Computed values

Calculations on AlCuRh<sub>2</sub> (P4mm) with PBEsol yield an E<sub>form</sub> of -0.30 eV atom⁻¹.

With PBEsol, we obtain for Sn<sub>4</sub>NiCo (P4/mmm) an E<sub>form</sub> of -0.19 eV atom⁻¹.